DFT results

SrBi<sub>2</sub>Al<sub>2</sub>O<sub>7</sub> (R32, no. 155), Pb<sub>Bi</sub>, substituted fraction x = 1/8 by DD-RSH-CAM → theoretical HOMO-LUMO gap 3.283 eV, total spin magnetic moment of the cell 1 μB, largest local magnetic moment (spin contribution) 0.202 μB
CdZnGeO<sub>4</sub> (I2<sub>1</sub>2<sub>1</sub>2<sub>1</sub>, no. 24), neutral v<sub>Ge</sub>, 28-atom supercell by vdW-DF-cx → theoretical HOMO-LUMO gap 0.000 eV
ZrSnS2Se2 (C2/m), Bi substituting for Se (next to 1 Sn and 2 Zr), 1 in 8 by DFT (LDA) → theoretical HOMO-LUMO gap 0.000 eV
In<sub>7</sub>AsSb<sub>6</sub> (I-4m2, no. 119) by hybrid DFT (HSE06) → theoretical HOMO-LUMO gap 0.198 eV
ordered In<sub>0.25</sub>Ga<sub>0.75</sub>As<sub>0.25</sub>Sb<sub>0.75</sub> (Pm, no. 6), P<sub>Sb</sub> (site 2 of 3), substituted fraction x = 1/12 by hybrid DFT (HSE06) → theoretical HOMO-LUMO gap 0.000 eV
InGaAlN3 (Cc), Hg substituting for In, 1 in 6 by HSEsol (remark: doubtful) → theoretical HOMO-LUMO gap 0.749 eV
Cd2HgSeTe2 (C2), As substituting for Te, 1 in 8 by DFT (PBEsol) → theoretical HOMO-LUMO gap 0.000 eV
Sn5Ge5Si6 (P1), neutral Sn vacancy (site 3 of 5), 32-atom cell by r2SCAN+rVV10 → theoretical HOMO-LUMO gap 0.000 eV
In<sub>2</sub>AlP<sub>3</sub> (Pm, no. 6), neutral P<sub>i</sub>, 24-atom supercell by rVV10 → theoretical HOMO-LUMO gap 0.000 eV
fergusonite gadolinium orthoniobate, Ir<sub>Nb</sub>, substituted fraction x = 1/4 by hybrid DFT (HSE06) → theoretical HOMO-LUMO gap 1.571 eV, total spin magnetic moment of the cell 30 μB, largest local magnetic moment (spin contribution) 6.944 μB
Na<sub>2</sub>BiInSe<sub>4</sub> (P2/m, no. 10), Pb<sub>Na</sub> (site 2 of 2), Pb doping level: 25% by vdW-DF-cx → theoretical HOMO-LUMO gap 0.000 eV
rock-salt SrS (Fm-3m), neutral H interstitial, 32-atom cell by RS-DDH → theoretical HOMO-LUMO gap 2.306 eV, total spin magnetic moment of the cell 1 μB, largest local magnetic moment (spin contribution) 0.255 μB